Calculated properties

* Na2Mn3F12 (P312): r2SCAN+U density 3.50 g/cm³, energy above competing phases 36 meV/atom